Simulation summary

With GGA-PBEsol, we obtain for intermetallic LaCu₂ [No. 191] (under 2.5 GPa) (remark: doubtful) a resistivity from phonons at 300 K (in the basal plane) of 16.29 μΩ cm, a resistivity from phonons at 300 K (along c) of 27.43 μΩ cm, an electron-phonon coupling constant λ of 0.443 and an electrons' mean free path at 300 K of 6.085 nm.